First-principles data

According to r²SCAN, monoclinic Fe$_2$Co$_2$Ni$_3$ (C2/m, No. 12) has an iron site moment of 3.03 Bohr magnetons and a cobalt site moment of 1.97 Bohr magnetons.
At the r²SCAN level, monoclinic Sr$_4$Ca$_3$Pt$_2$ (C2/m, No. 12) shows a shear modulus of elasticity of 8.4 GPa, an E-modulus of 22.3 GPa, a Poisson's ratio (μ) of 0.33, a ρ of 4.25 g cm⁻³, a bulk modulus (K) of 20.7 GPa and an elastic anisotropy (universal index) of 1.3.
At the r2SCAN+rVV10 level, hexagonal TlAs$_4$O$_6$I (P6/mmm, No. 191) shows a cell volume per atom of 18.4 Å³/atom.
At the r²SCAN level, tetragonal Hf$_2$Pt$_2$InSb (I-42d, No. 122) shows a band gap pressure coefficient of 9.7 meV/GPa, a calculated ∂E$_g$/∂(ln V) of -1.44 eV, a calculated hydrostatic deformation potential of the lowest direct gap (dE/d ln V) of -1.44 eV and a bulk modulus (K) of 149 GPa.
At the r2SCAN+U+rVV10 level, triclinic TlCu$_2$MnCl$_8$ (P-1, No. 2) shows a cell volume per atom of 23.9 Å³/atom.
According to r²SCAN, MoAs4 (C2/c) has an occupation n_4d per Mo atom of 5.6, a Mo 4d-band center vs. E$_F$ (occupied states) of -2.64 eV, an occupation n_4s per As atom of 1.6, an As 4s-band center vs. E$_F$ (occupied states) of -11.95 eV, an occupation n_4p per As atom of 3.3 and an As 4p-band center vs. E$_F$ (occupied states) of -4.47 eV.
At the r²SCAN level, GdNiSi2 (Cmcm) shows a volume-normalized absorption cross section of a small nanosphere in water (400–700 nm) of 16 μm²/μm³ and a volume-normalized absorption cross section of a small nanosphere in water (700–1350 nm) of 7.3 μm²/μm³.
At the r²SCAN level, orthorhombic Mg$_2$RhB$_6$ (Pbam, No. 55) shows a volume-normalized absorption cross section of a small nanosphere in water (400–700 nm) of 10 μm²/μm³ and a volume-normalized absorption cross section of a small nanosphere in water (700–1350 nm) of 2.4 μm²/μm³.